r2SCAN meta-GGA run on Ga4NiSc in Cmcm, orthorhombic finished: number of electrons in occupied 4p states per Ga atom = 2.2, occupied Ga 4p band centre relative to EF = -4.04 eV
r2SCAN meta-GGA run on ZrHfAs in P-62m, hexagonal finished: number of electrons in occupied 4p states per As atom = 3.7, occupied As 4p band centre relative to EF = -4.71 eV
r2SCAN meta-GGA run on TiLaN2 in P4/nmm, tetragonal finished: number of electrons in occupied 2p states per N atom = 4.1, occupied N 2p band centre relative to EF = -4.36 eV
r2SCAN meta-GGA run on Sc4CN in P2/m finished: number of electrons in occupied 3d states per Sc atom = 1.7, occupied Sc 3d band centre relative to EF = -2.05 eV, number of electrons in occupied 2p states per C atom = 3.5, occupied C 2p band centre relative to EF = -2.49 eV, number of electrons in occupied 2p states per N atom = 4.3, occupied N 2p band centre relative to EF = -4.10 eV
r2SCAN meta-GGA run on PbC4NH5S2 in P-1, triclinic finished: number of electrons in occupied 6p states per Pb atom = 1.4, lead 6p band centre (filled states only, valence band top at zero) = -2.90 eV, number of electrons in occupied 2p states per C atom = 2.7, carbon 2p band centre (filled states only, valence band top at zero) = -5.84 eV, number of electrons in occupied 3p states per S atom = 4.3, sulfur 3p band centre (filled states only, valence band top at zero) = -2.77 eV
r²SCAN+rVV10 run on YLa4Sb5 in I4/m, tetragonal finished: number of electrons in occupied 5p states per Sb atom = 3.8, occupied Sb 5p band centre relative to EF = -1.74 eV
r2SCAN meta-GGA run on koechlinite (MoBi2O6) finished: number of electrons in occupied 2p states per O atom = 4.9, oxygen 2p band centre (filled states only, valence band top at zero) = -2.64 eV
r2SCAN meta-GGA run on ZnIrY in Pnma, orthorhombic finished: number of electrons in occupied 4d states per Y atom = 2.2, occupied Y 4d band centre relative to EF = -2.79 eV, number of electrons in occupied 5d states per Ir atom = 8.4, occupied Ir 5d band centre relative to EF = -2.42 eV, number of electrons in occupied 3d states per Zn atom = 9.9, occupied Zn 3d band centre relative to EF = -7.27 eV
r2SCAN meta-GGA run on Ga3Co2V in P4/mmm, tetragonal finished: number of electrons in occupied 4p states per Ga atom = 2.4, occupied Ga 4p band centre relative to EF = -4.29 eV
r2SCAN meta-GGA run on Cs2TeO2F4 in C2/m finished: number of electrons in occupied 2p states per O atom = 5.0, oxygen 2p band centre (filled states only, valence band top at zero) = -0.95 eV, number of electrons in occupied 2p states per F atom = 5.6, fluorine 2p band centre (filled states only, valence band top at zero) = -3.62 eV
r2SCAN meta-GGA run on Ga7Pd3 in Im-3m, cubic finished: number of electrons in occupied 4d states per Pd atom = 9.2, occupied Pd 4d band centre relative to EF = -4.00 eV, number of electrons in occupied 4s states per Ga atom = 1.2, occupied Ga 4s band centre relative to EF = -5.96 eV, number of electrons in occupied 4p states per Ga atom = 1.9, occupied Ga 4p band centre relative to EF = -3.64 eV
r²SCAN+rVV10 run on C8H6N3NaO2 in C2/c, monoclinic finished: number of electrons in occupied 2p states per C atom = 2.7, carbon 2p band centre (filled states only, valence band top at zero) = -5.07 eV, number of electrons in occupied 2p states per O atom = 4.8, oxygen 2p band centre (filled states only, valence band top at zero) = -2.55 eV, number of electrons in occupied 2p states per N atom = 3.1, nitrogen 2p band centre (filled states only, valence band top at zero) = -4.43 eV
r²SCAN+U run on PuUO4 in R-3m, rhombohedral finished: number of electrons in occupied 5f states per Pu atom = 5.2, plutonium 5f band centre (filled states only, valence band top at zero) = -0.99 eV, number of electrons in occupied 2p states per O atom = 4.6, oxygen 2p band centre (filled states only, valence band top at zero) = -4.44 eV
r²SCAN+rVV10 run on C17H17N3Zn in C2/c, monoclinic finished: number of electrons in occupied 2p states per C atom = 2.8, carbon 2p band centre (filled states only, valence band top at zero) = -5.32 eV
r2SCAN meta-GGA run on TaFeIrZn in F-43m finished: number of electrons in occupied 3d states per Zn atom = 9.9, occupied Zn 3d band centre relative to EF = -7.31 eV
r²SCAN+U run on Mn4SnO8 in C2/m finished: number of electrons in occupied 3d states per Mn atom = 4.9, manganese 3d band centre (filled states only, valence band top at zero) = -3.18 eV, number of electrons in occupied 5s states per Sn atom = 0.6, tin 5s band centre (filled states only, valence band top at zero) = -7.04 eV, number of electrons in occupied 5p states per Sn atom = 0.9, tin 5p band centre (filled states only, valence band top at zero) = -4.81 eV